Computed values

According to r2SCAN shifted to the HSE06 gap, tetragonal Y2Zr2O5Se2 (space group I4/mmm, tetragonal) has a no(589 nm) of 2.39 and a refractive index nc at 589 nm of 2.38.

According to r2SCAN+rVV10 shifted to the HSE06 gap, monoclinic C12H14O7 (space group P21, monoclinic) has a refractive index n at 30° from [100] (λ = 589 nm) of 1.60, a nb(589 nm) of 1.62 and a n(589 nm) at 30° from c of 1.68.

According to r2SCAN+rVV10 shifted to the HSE06 gap, rhombohedral KAg2SbBr6 (space group R3, rhombohedral) has a no(589 nm) of 2.25 and a refractive index nc at 589 nm of 2.22.

According to r2SCAN+rVV10 shifted to the HSE06 gap, monoclinic C8H2Cu2N12O (space group C2/c, monoclinic) has a nb(589 nm) of 1.66, a principal refractive index at 589 nm (axis nearly normal to the ab plane) of 1.81 and a refractive index n at 8° from [100] (λ = 589 nm) of 1.91.